First-principles data

PET-MAD-S 1.6 (machine-learned potential) predicts that ZrTi2MoN4 (R3m) has an atomic volume of 10.3 Å^3/atom. PET-MAD-S 1.6 (machine-learned potential) predicts that AuHgPbAs2 (Cm) has an atomic volume of 24.8 Å^3/atom.